Within HSE06, LiGaSeS in I212121 (+1.5% (001) biaxial strain) is found to have a lowest optical-branch frequency at the BZ center (negative for an imaginary mode) of 92.20 cm^-1. HfCoZn in Cmcm (under uniaxial strain of +1.5% in the [100] direction) was studied in HSE06, where its lowest optical-branch frequency at the BZ center (negative for an imaginary mode) equals 114.4 cm^-1. Within PBEsol, RbNa2TeF in P4/mmm is found to have a lowest optical-branch frequency at the BZ center (negative for an imaginary mode) of -33.99 cm^-1. Mo3Ir in Pm-3n (under uniaxial strain of -1% in the [111] direction) was studied in HSE06, where its lowest optical-branch frequency at the BZ center (negative for an imaginary mode) equals 77.58 cm^-1. Within PBEsol, NbRh in P2/m (at p = 9 GPa) is found to have a lowest optical-branch frequency at the BZ center (negative for an imaginary mode) of 90.15 cm^-1. Cd4S2SeTe in R3m (under uniaxial strain of +0.75% in the [1-100] direction) was studied in PET-OMAD-S (machine-learned potential), where its lowest optical-branch frequency at the BZ center (negative for an imaginary mode) equals 24.62 cm^-1. MgCdZn2S4 in P-42m (+2% biaxial strain in the (001) plane) was studied in HSE06, where its lowest optical-branch frequency at the BZ center (negative for an imaginary mode) equals 74.36 cm^-1. ZrIr2As2 in I4/mmm was studied in HSE06, where its lowest optical-branch frequency at the BZ center (negative for an imaginary mode) equals 23.29 cm^-1. ordered Ge0.5Si2.5C in Amm2 was studied in HSE06, where its lowest optical-branch frequency at the BZ center (negative for an imaginary mode) equals 89.76 cm^-1. Within optB88-vdW, PtSeTe in P-3m1 (under uniaxial strain of -2.25% in the [1-100] direction) is found to have a lowest optical-branch frequency at the BZ center (negative for an imaginary mode) of 33.81 cm^-1. Within PET-OMat-S (machine-learned potential), Cd2MnS3 in P63mc (+1% (11-20) biaxial strain) (remark: not the ground state) is found to have a lowest optical-branch frequency at the BZ center (negative for an imaginary mode) of 25.16 cm^-1. Nb4Mo3Ir in Pmmm was studied in r²SCAN, where its lowest optical-branch frequency at the BZ center (negative for an imaginary mode) equals 95.10 cm^-1. Within PBEsol, Ta2MoN3 in R32 (under uniaxial strain of +1% in the [0001] direction) is found to have a lowest optical-branch frequency at the BZ center (negative for an imaginary mode) of 200.0 cm^-1. Within LDA, TaS2H in R3m is found to have a lowest optical-branch frequency at the BZ center (negative for an imaginary mode) of 264.7 cm^-1, an average high-frequency dielectric constant of 9.803 and a directionally averaged long-wavelength refractive index of 3.131. Within SevenNet-0 (machine-learned potential), Pd2RhIn3 in P-3m1 is found to have a lowest optical-branch frequency at the BZ center (negative for an imaginary mode) of 61.43 cm^-1. CsMgAgS2 in Cmme was studied in r2SCAN+D3(BJ), where its lowest optical-branch frequency at the BZ center (negative for an imaginary mode) equals 32.86 cm^-1, its average high-frequency dielectric constant equals 4.216 and its directionally averaged long-wavelength refractive index equals 2.053. Within CHGNet 0.3.0 (machine-learned potential), AlCuN in P4/nmm (at p = 12 GPa) is found to have a lowest optical-branch frequency at the BZ center (negative for an imaginary mode) of -49.74 cm^-1. antimonselite (antimony selenide) (-3% (010) biaxial strain) was studied in rVV10, where its lowest optical-branch frequency at the BZ center (negative for an imaginary mode) equals 15.46 cm^-1. In3NAs2 in P3m1 (+1% (10-10) biaxial strain) was studied in r²SCAN, where its lowest optical-branch frequency at the BZ center (negative for an imaginary mode) equals 37.85 cm^-1. CsYBiH in P3m1 was studied in LDA, where its lowest optical-branch frequency at the BZ center (negative for an imaginary mode) equals 48.65 cm^-1. Zr3N2 in R-3m (-2.4% uniaxial strain along [1-100]) was studied in r²SCAN, where its lowest optical-branch frequency at the BZ center (negative for an imaginary mode) equals 115.3 cm^-1. Co2MnNiB2 in Fmm2 was studied in r²SCAN, where its lowest optical-branch frequency at the BZ center (negative for an imaginary mode) equals 144.1 cm^-1. TiIrRhIn in I-4m2 (under biaxial strain of +1% in the (001) plane, other dimensions fixed) was studied in r²SCAN, where its lowest optical-branch frequency at the BZ center (negative for an imaginary mode) equals 131.2 cm^-1. CrNi2Ag in P4/mmm (at p = 10 GPa) was studied in HSE06, where its lowest optical-branch frequency at the BZ center (negative for an imaginary mode) equals 112.6 cm^-1. CdSnS3 in R-3 was studied in HSE06+D3(BJ), where its lowest optical-branch frequency at the BZ center (negative for an imaginary mode) equals 46.86 cm^-1. Within PBEsol, AlBP2 in P3m1 (at 6 GPa) is found to have a lowest optical-branch frequency at the BZ center (negative for an imaginary mode) of 105.2 cm^-1. Within PBEsol, FrGaO2 in I-42d (-3.6% biaxial strain in the (001) plane, other dimensions held) is found to have a lowest optical-branch frequency at the BZ center (negative for an imaginary mode) of 43.86 cm^-1, an average high-frequency dielectric constant of 3.971, a directionally averaged long-wavelength refractive index of 1.993 and an optical anisotropy Δn (ne − no) of -0.021. Within HSE06, ordered Sn0.5Ge0.25Si0.25 in P-6m2 is found to have a lowest optical-branch frequency at the BZ center (negative for an imaginary mode) of 39.61 cm^-1. TaRh2Zn in I4/mmm was studied in PET-OMAD-S (machine-learned potential), where its lowest optical-branch frequency at the BZ center (negative for an imaginary mode) equals 132.0 cm^-1. Within SevenNet-l3i5 (machine-learned potential), NbCoNiAl in F-43m (at p = 3 GPa) is found to have a lowest optical-branch frequency at the BZ center (negative for an imaginary mode) of -29.66 cm^-1. Within PBEsol, AgHfPd2 in P4/mmm is found to have a lowest optical-branch frequency at the BZ center (negative for an imaginary mode) of 101.3 cm^-1. Within r²SCAN, BaP2O6 (barium metaphosphate) in P-31m is found to have a lowest optical-branch frequency at the BZ center (negative for an imaginary mode) of 101.8 cm^-1, an average high-frequency dielectric constant of 3.087, a directionally averaged long-wavelength refractive index of 1.757 and an optical anisotropy Δn (ne − no) of 0.002. Measurements on BaP2O6 (amorphous) find a refractive index of 1.5899 (at 546.1 nm).